We ran rev-vdW-DF2 on a monolayer of HfS$_{2}$ stacked on an identically oriented ZrS$_{2}$ monolayer in the AbC AbC arrangement (stacking order: bottom → top, anions: uppercase, in-plane lattices: strained to match) (remark: not checked against measurements) and found that its electrostatic potential step (vacuum above minus below) is 35.8 mV, its interlayer shear mode of rigid layers is 19.3 cm-1 and its interlayer breathing mode of rigid layers is 37.5 cm-1. We ran r2SCAN+rVV10 on rev-vdW-DF2 geometries on an ordered monolayer of the alkene C8H8 (Ge-H* + R-CH=CH2 → Ge-CH2CH2R*, R = phenyl) on (2×1)-reconstructed Ge(100) surface with each dimer atom capped by a single H (3.13 molecules/nm², 2 per cell) (remark: not checked against measurements) and found that its reaction energy per molecule (from the uncoated surface and the gas, negative if favourable) is -1.61 eV. We ran r²SCAN on a Ga atom (bonded to 5 O at 1.85 to 2.05 Å) in InGaZnO$_{4}$ in a low-density amorphous state at 5.53 g/cm³ (quenched sample no. 1, free of defects) (remark: such values missed their lab check; a learned potential made the glass) and found that its quadrupole coupling C_Q of ⁷¹Ga is -18.6 MHz and its field-gradient asymmetry η is 0.65. When the reaction Si-C + H2O → Si-OH + H-C of one molecule with one Si-C bond in a-SiCN:H with 39 at.% H (modeled as Si$_{36}$N$_{22}$C$_{28}$H$_{54}$) (for the bond that gave the lowest TS in the search) is calculated with r2SCAN on r2SCAN+rVV10 geometries (remark: barely checked against measurements; the glass is a bond-switching model; probably about 0.2 eV too low, to judge by coupled cluster on molecules), the activation barrier (from the molecule's lowest state beside the bond) is 0.96 eV. We ran rev-vdW-DF2 on r2SCAN+rVV10 geometries on one N2 molecule in bridged organosilica glass (SiCOH) with 25% CH$_{2}$ and 75% O bridges (simulated as Si$_{32}$C$_{16}$O$_{48}$H$_{32}$) (single-cell bottleneck in a ring containing 7 silicon and 7 oxygen atoms, center-to-nearest-atom distance 2.47 Å in the pristine glass, closest approach 2.69 Å between N and O) (remark: not checked against measurements; the glass is a bond-switching model) and found that its barrier to permeation (highest point of the easiest path through the glass, relative to the free gas) is 0.58 eV and its barrier to diffusion (highest point of the easiest path through the glass, relative to the lowest site) is 0.82 eV. We ran ωB97M-V//ωB97X-D3(BJ) on TeO⁺ formation from gaseous TeO$_{2}$⁺ by neutral loss of O (remark: not checked against measurements) and found that its dissociation energy at 0 K is 2.20 eV. We ran r2SCAN+rVV10 on a 3-atom Ti cluster on Co(0001) (lowest form found, unreacted with the surface) (remark: this method missed its lab check) and found that its binding energy per atom against isolated adatoms (positive if bound) is -0.13 eV, its energy to detach one atom as an isolated adatom is -0.08 eV, its energy per atom relative to the bulk metal is 0.02 eV and its binding energy per atom against free atoms (positive if bound) is 4.86 eV. We ran r2SCAN+rVV10 on the (010) 180° domain wall in orthorhombic Pca21 ZrO$_{2}$ (with the tetragonal pattern kept and the polar layers in register) (remark: not checked against measurements) and found that its wall energy is 309.4 mJ/m², its barrier for the whole wall to move one step (with oxygen staying in its cation tetrahedron) is 28.8 mJ/m², its field that removes the barrier for the whole wall to move at 0 K (with oxygen staying in its cation tetrahedron) is 1.9 MV/cm, its change in polarization across the wall (with oxygen staying in its cation tetrahedron) is 107.4 μC/cm² and its expansion across the wall is 8 pm. We ran PBE0-D3(BJ)//ωB97X-D3(BJ) on the initial complex of TiF$_{4}$ with Al(C$_{2}$H$_{5}$)$_{3}$ on the gas-phase ligand-exchange pathway to Ti(C$_{2}$H$_{5}$)F$_{3}$ + Al(C$_{2}$H$_{5}$)$_{2}$F (total electron spin 0) (remark: not checked against measurements) and found that its enthalpy at 298 K relative to the separated reactants is -23.7 kJ/mol. We ran B3LYP-D4/C-PCM on the third intermediate in the aqueous cleavage of the Si-O bond of Si(OH)3-OB(OH)3⁻ (a cluster model of borosilicate glass) by HF with H3O⁺ (3 further explicit waters, etchant at 1 mol/L, its parts already together, associative path; at this point: adduct) and found that its Si-O distance (bond to the leaving group) is 1.860 Å, its Si-F distance (new bond) is 1.685 Å and its angle between the new bond and the bond to the leaving group is 175 degrees. We ran HSE06 on Ag on Si's site next to interstitial H in diamond cubic Si in Fd-3m (charge -1, spin 1/2, about Cs symmetry, nucleus: Si with 3 Si at 2.32 to 2.36 Å and 1 Ag at 2.46 Å, with the most spin, mean of 2 alike) (remark: not fully relaxed; the isotropic part lacks core polarization) and found that its isotropic ²⁹Si hyperfine coupling a is -135 MHz and its axial ²⁹Si hyperfine coupling b (A∥ = a + 2b) is -26.0 MHz. When the point defect Ir$_\text{i}$ in α-quartz SiO$_{2}$ in P3$_{2}$21, #154 (charge -1, atom: Si with 4 O at 1.66 to 1.77 Å and 1 Ir at 2.28 Å, 2.3 Å from the defect) is calculated with HSE06 ΔSCF on r2SCAN geometries (remark: such values missed their lab check; the frozen core may make Si's shifts 10 to 20% too large), the core-level Si 2p binding-energy shift (relative to the perfect crystal) is -2.28 eV. We ran PBEsol on HSE06 geometries on Ge on N's site in wurtzite AlN in P63mc (charge +1, spin 1, about Cs symmetry, nucleus: Al with 3 N at 1.86 to 1.88 Å and 1 Ge at 2.28 Å, 2.28 Å from the atom with the most spin) (remark: the isotropic part lacks core polarization) and found that its isotropic ²⁷Al hyperfine coupling a is 2.75 MHz and its axial ²⁷Al hyperfine coupling b (A∥ = a + 2b) is 3.31 MHz. When a surface Si atom (bonded to 3 Co, and to Cl and Mo of the adsorbate; 0.3 Å above the adsorbate-free surface's top heavy atom) beside reacted MoCl5 (split into Cl3Mo (on Co and Si), Cl (on Co and Si) and Cl (on Si)) on (111)-oriented CoSi$_{2}$ with a bare surface ending in the atomic planes Si, Co, Si (surface coverage 0.91 nm⁻²) is calculated with RPBE ΔSCF on r2SCAN+rVV10 geometries (remark: its lab check passed, but had no case like this; other products may be lower), the core-level Si 2p3/2 binding energy (from the Fermi level, calibrated to one measured line) is 99.57 eV and the core-level Si 2p3/2 binding-energy shift (relative to the substrate's own line) is 0.08 eV. We ran RPBE on the asymmetric 40.5° grain boundary (5 -14 3)/(-5 -13 6) (Σ23) in bcc Nb (remark: not checked against measurements; may depend on the cell's size) and found that its grain boundary energy is 1.14 J/m². We ran HSE06-D3(BJ) on r2SCAN+rVV10 geometries on a 5-layer stack of WSe2 in AbA BcB CaC AbA BcB stacking (sites lettered from the bottom, anions in capitals) (remark: not checked against measurements) and found that its electrostatic potential step (vacuum above minus below) is -182.6 mV and its out-of-plane 2D polarization (positive upward) is -1.617 pC/m. When gaseous SnH2(PH3) (name: dihydrido(phosphine)tin) is calculated with B2GP-PLYP-D3(BJ)//ωB97X-D3(BJ) (remark: not checked against measurements), the vertical ionization energy is 8.01 eV, the adiabatic ionization energy is 7.44 eV, the adiabatic electron affinity (the anion is in loosely held pieces) is 0.56 eV and the anion vertical detachment energy (the anion is in loosely held pieces) is 1.23 eV. When a surface Ru atom (bonded to 6 Al and 4 Ru, and to 2 C of the adsorbate; 0.2 Å above the adsorbate-free surface's top heavy atom; one of 2 alike) beside intact adsorbed Cr(CO)6 on bare RuAl(110) (coverage 1.00 per nm²) is calculated with PBEsol ΔSCF on r2SCAN+rVV10 geometries (remark: its lab check passed, but had no case like this; at best metastable, as a reacted form is lower), the core-level Ru 3d5/2 binding-energy shift (relative to the substrate's own line) is 0.51 eV. When Cd-doped InAs (F-43m, 6.25% of In sites substituted, 1.1×10²¹ cm⁻³) (periodically arranged neutral impurities, cell dimensions from r2SCAN+rVV10 for the undoped crystal, no spin-orbit interaction) is calculated with r²SCAN (remark: the same calculation in HSE06 missed its lab check), the rise of the absorption edge is 0.552 eV, the optical effective mass of the holes is 0.503 m_e and the unscreened plasma energy is 1.75 eV. We ran r²SCAN on a near-interface N dangling bond back-bonded to two Ga and one Al for Si$_{3}$N$_{4}$ on polar Al$_{0.25}$Ga$_{0.75}$N faces (0.8 Å into the Al0.25Ga0.75N from interface 2, the N face, (000-1), of Al0.25Ga0.75N against Si3N4, total charge +1, reaction: N-H + H on an anion → bare N + H2) (remark: one path at one site in one model; an end point may not be fully relaxed; the path dips below its start; more than one step, with one saddle converged; a lower spin state wasn't relaxed; not checked against measurements) and found that its forward barrier is 5.42 eV. We ran PBEsol + Landauer transport on the 70° asymmetrical (1 -1 0)//(5 -1 -12) boundary in C11b-structured WSi$_{2}$ (remark: the same calculation in r2SCAN missed its lab check on pure metals' clean boundaries; sensitive to the cell, as the crystal has few channels) and found that its specific resistance is 11.6 fΩ m², its mean electron reflection probability (incident from the (1 -1 0) grain) is 60.1 %, its mean electron reflection probability (incident from the (5 -1 -12) grain) is 67.3 % and its Landauer conductance per area is 0.05496 ×10¹⁵ S/m². We ran GGA-PBEsol on wurtzite AlN doped with O (6.25% of anion sites), charge-compensated by cation vacancies (2.08% of cation sites) (Al$_{47}$N$_{45}$O$_{3}$ supercell, -3% biaxial strain in the (0001) film plane) (remark: the same calculation in r2SCAN+rVV10 missed its lab check) and found that its optical permittivity perpendicular to c is 4.37 and its optical permittivity along c is 4.65. We ran LAK on r2SCAN geometries on an O atom (neighbours In at 2.08 Å (which has 4 O), In at 2.11 Å (6 O), Zn at 2.11 Å (4 O), In at 2.25 Å (6 O); 2.93 Å from the defect) at an O vacancy holding one H (charge 0; as H on metal; the missing O was bonded to 3 In and 1 Ga; nearest metals In at 1.8 Å, In at 1.9 Å, In at 2.5 Å, In at 3.3 Å and In at 3.4 Å) in amorphous In-Ga-Zn-O (In:Ga:Zn = 4:1:1) (remark: not checked against measurements; a learned potential made the glass; it may ionize in a larger cell; this form is never the stable one in HSE06) and found that its isotropic ¹⁷O hyperfine coupling is -70.0 MHz, its principal ¹⁷O hyperfine value (smallest in size) is -54.0 MHz, its principal ¹⁷O hyperfine value (middle in size) is -55.0 MHz and its principal ¹⁷O hyperfine value (largest in size) is -100 MHz. When gaseous HfCl3(NEt2)⁻ (doublet, anion of: trichloro(diethylamido)hafnium) is calculated with ωB97X-D3(BJ), the Hirshfeld spin population on the diethylamido ligand is 0.10. We ran scalar-relativistic LDA on a two-atom system of uncharged Ba and Hg in free space (collision treated classically, repulsive wall only, lowest state found, as a function of relative translational energy) (remark: not checked against measurements) and found that its momentum-transfer cross section (at 100 eV) is 6.01 Å², its momentum-transfer cross section (at 300 eV) is 3.94 Å², its momentum-transfer cross section (at 1000 eV) is 2.32 Å² and its momentum-transfer cross section (at 3000 eV) is 1.30 Å². We ran ωB97M-V//ωB97X-D3(BJ) on the reactant complex of the gas-phase ligand exchange MoOF4 + SiH3N(CH3)2 → MoO(N(CH3)2)F3 + SiH3F (total electron spin 0) (remark: not checked against measurements) and found that its enthalpy at 298 K relative to the separated reactants is -85.3 kJ/mol. We ran r2SCAN+rVV10 on one CO2 molecule in a-Si$_{4}$O$_{5}$N$_{2}$ (at the minimum-energy site of one simulation cell, centre 2.72 Å from the closest atom of the guest-free glass, closest contact C···O = 2.74 Å) (remark: not checked against measurements; a learned potential made the glass; for the intact gas, which may also react with the glass) and found that its solution energy (from the free gas, negative if bound) is -0.52 eV and its zero-point correction to the solution energy is 0.03 eV. When gaseous WCl5⁻ (triplet, anion of: tungsten pentachloride) is calculated with PBE0-D3(BJ)//ωB97X-D3(BJ) (remark: the singlet is spin-contaminated, so the true gap is probably about twice this), the electronic energy of the singlet relative to the triplet is 0.34 eV. When splitting of chemisorbed SiCl$_{3}$I into adsorbed SiCl$_{3}$ and an iodine adatom on Si-terminated TaSi$_{2}$(10-12) is calculated with harmonic transition-state theory on RPBE//rev-vdW-DF2, the log10 of the reaction probability per collision from the gas (300 °C) is -10.5. When one impact of a neutral 6.8 eV Xe atom on bare Pt(111) surface (angle to normal: 45°, impact parameters: 0.88 Å and 1.29 Å (two top-layer Pt atoms), slab temperature: 0 K, depth origin: topmost host atom, positive downward) is calculated with r2SCAN molecular dynamics (remark: one trajectory, not a mean), the kinetic energy of the slab (at 362.4 fs) is 1.70 eV. When the initial uptake of trichloro(cyclopentadienyl)hafnium with no inhibitor on W(110) (bare) against a-Si$_{3}$N$_{4}$ terminated by NH$_{2}$ at 4.3 per nm² and NH at 4.3 per nm² (precursor supplied at 10 Pa) is calculated with transition-state theory on optB88-vdW//r2SCAN+rVV10 (no better than guessing on published processes) (remark: r2SCAN+rVV10 missed its lab check on sticking probabilities; first steps on ideal surfaces, not a film's selectivity; one patch of a glass that a learned potential made; the slab has a lower form; this approach missed its lab check on selectivity; uptake on W(110) may be too high), the log10 of the uptake rate on W(110) over that on Si3N4 (150 °C) is 0.4, the log10 of the uptake rate on W(110) over that on Si3N4 (250 °C) is 1.5 and the log10 of the uptake rate on W(110) over that on Si3N4 (350 °C) is 2.4. When tetragonal NbIr in P4/mmm, #123 is calculated with LAK (remark: not checked against measurements; the lattice has imaginary phonons at 295 K in one or more functionals), the Fermi surface area summed over both spins is 51.2 Å⁻², the mean Fermi velocity is 7.50 ×10⁵ m/s and the density of states at the Fermi level is 0.744 states/(eV atom).